TiN (100), bare, reaction RuCp2 → C10H9Ru* + H* (by C-H scission, with the H going to the surface's N; RuCp2 = bis(cyclopentadienyl)ruthenium) at a full inhibitor layer of 3-hexyne (bound by hexyne → C6H9* + ½ H2; 2.8 per nm²), slab cell with a surface area of 1.78 nm²
functional: r2SCAN+rVV10
remark: not checked against measurements; a spectator ligand has slipped on or left its metal
reaction energy with the products still adsorbed, referenced to the separated reactants: 2.33 eV